With r²SCAN, we obtain for Cs4PtTe in P4/mmm, #123 an electron effective mass of 0.46 electron masses.
With r²SCAN, we obtain for InGa3 in Cmcm, #63 an interband ε2 (0.5 eV) of 190, an interband ε2 (0.75 eV) of 156, an interband ε2 (1 eV) of 116, an interband ε2 (1.25 eV) of 87, an interband ε2 (1.5 eV) of 65 and an interband ε2 (2 eV) of 29.
Calculations on K3VO3Se in P2_1/m, #11 with r²SCAN yield a mean Bader basin volume (K) of 21.4 Å³, a mean Bader basin volume (V) of 8.4 Å³, a mean Bader basin volume (O) of 19.5 Å³ and a mean Bader basin volume (Se) of 43.8 Å³.
Calculations on Ti2Au2In in P4/mbm with r²SCAN yield an interband ε2 (3 eV) of 13 and an interband ε2 (5 eV) of 8.5.
With r2SCAN+rVV10, we obtain for NpB2O6 in C2 a mean Bader charge (Np) of 2.95 e, a mean Bader charge (B) of 2.43 e and a mean Bader charge (O) of -1.30 e.
Calculations on NbFeRh6 in P4/mmm, #123 with r²SCAN yield a reflectance (450 nm) of 69 %, a reflectance (550 nm) of 68 %, a reflectance (633 nm) of 68 % and a reflectance (650 nm) of 68 %.
Calculations on Eu3Zr(PO4)4 in Cm with r²SCAN yield an electrons per atom (filled shells, Eu 5d) of 1.0, a band centre from the Fermi level (filled shells, Eu 5d) of -5.36 eV, an electrons per atom (filled shells, Eu 4f) of 6.4, a band centre from the Fermi level (filled shells, Eu 4f) of -0.83 eV, an electrons per atom (filled shells, Zr 4d) of 1.7 and a band centre from the Fermi level (filled shells, Zr 4d) of -5.93 eV.
With r²SCAN, we obtain for Sc3PSe2 in C2/m, #12 an electrons per atom (filled shells, Sc 3d) of 1.9, a band centre from the Fermi level (filled shells, Sc 3d) of -3.27 eV, an electrons per atom (filled shells, P 3p) of 4.1, a band centre from the Fermi level (filled shells, P 3p) of -3.72 eV, an electrons per atom (filled shells, Se 4p) of 4.8 and a band centre from the Fermi level (filled shells, Se 4p) of -4.83 eV.
With r2SCAN+rVV10, we obtain for SrGa2NpBr8 in P2/m, #10 an electron mass (along [101]) of 9.0 m_e and an electron mass (at 3° from [10−1]) of 43 m_e.
With r2SCAN+U shifted to the HSE06 gap, we obtain for Mn3(PO4)2 in P21/c an onset of direct absorption at 1 per μm of 5.53 eV, a calculated onset above band gap of 0.86 eV, an onset of direct absorption at 10 per μm of 6.73 eV, a direct absorption at 589 nm of 0.00 per μm and an efficiency of an ideal solar cell 0.5 μm thick by direct absorption of 0.0 %.
With r2SCAN+rVV10 shifted to the HSE06 gap, we obtain for C12H9ClN4Pt in C2/c, #15 an onset of direct absorption at 1 per μm of 3.56 eV, a calculated onset above band gap of 0.04 eV, an onset of direct absorption at 10 per μm of 3.63 eV, a direct absorption at 589 nm of 0.00 per μm and an efficiency of an ideal solar cell 0.5 μm thick by direct absorption of 1.1 %.
Calculations on Ta2CuAu in Pmm2, #25 with r²SCAN yield a volume of 16 Å³ per atom.
Calculations on NbTe2 in Fmm2 with r2SCAN+rVV10 yield a colour CIELAB (L*) of 68, a colour CIELAB (a*) of -4, a colour CIELAB (b*) of 3 and a colour CIELAB (C*) of 5.
With r2SCAN+U, we obtain for cobaltoblödite (Na2Co(SO4)2·4H2O) a calculated least direct gap of 4.00 eV.
Calculations on Cs4Na3CeF12 in Im-3m, #229 with r²SCAN yield a states at the Fermi level of 0.60 per eV per atom.
Calculations on C6H15ClN4O2 in P1 with HSE yield a calculated least direct gap of 6.59 eV and a calculated band gap with spin-orbit coupling of 6.53 eV.